Calculated properties

formula  method  Mo-C bond length in the transition state (breaking bond) [Å]  absolute value of the transition-state imaginary frequency, frozen slab [cm-1]  net Bader charge of the adsorbate at the transition state [e]  zero-point energy correction to the forward activation energy [eV]
reaction MoH2(cyclo[CCHCHCHCH])(Cp)* → MoH2(Cp)* + cyclo[CCHCHCHCH]* on Mo(321)  rev-vdW-DF2  2.75  115  -2.47  -0.03